Computed values

| Formula | Symmetry | Functional | Result |
|---|---|---|---|
| PtNi3Sr2Ge4 | P-4m2 | r²SCAN | mean atoms-in-molecules (AIM) charge on Sr 1.37 e; mean atoms-in-molecules (AIM) charge on Ni -0.34 e; mean atoms-in-molecules (AIM) charge on Pt -1.03 e; mean atoms-in-molecules (AIM) charge on Ge -0.17 e |
| Ta2YN4 | Cmcm | r²SCAN | mean atoms-in-molecules (AIM) charge on Y 2.03 e; mean atoms-in-molecules (AIM) charge on Ta 2.47 e; mean atoms-in-molecules (AIM) charge on N -1.74 e |